First-principles data

[PBEsol] Al-doped rutile TiO₂ with 2 Al replacing Ti and 1 O vacancy per 8 formula units, (101) epilayer, -1% biaxial strain, most stable atomic arrangement identified, sp. gr. P1, crystallographic axes of ideal rutile (remark: not checked against measurements): lattice constant a = 4.524 Å, unit-cell dimension b = 4.503 Å, c lattice parameter = 2.956 Å, V/Z = 30.09 Å3, maximum absolute deviation of the lattice angles α, β, γ from 90° = 1.9 °
[r2SCAN] Sr2Au6Zn3 (R-3c): a-axis length of the hexagonal cell = 8.466 Å, c (hexagonal axes) = 21.769 Å
[r2SCAN+rVV10] SrZrO₃ with the perovskite structure, P21/m phase, (001) film, biaxial strain of -3%, a ≤ b in pseudocubic notation (remark: not checked against measurements): lattice constant a = 3.977 Å, unit-cell dimension b = 3.977 Å, c lattice parameter = 4.205 Å, V/Z = 66.51 Å3, average inter-octahedral bond angle at the shared anions = 154.9 °
[LDA] layered hexagonal AlN doped with 16.7 cat% Y, held flat, wz (0001) in-plane lattice, ε_∥ = +3%, 1 SQS, Al₄₀Y₈N₄₈ (remark: not checked against measurements): a = 3.302 Å, c-axis lattice constant = 4.421 Å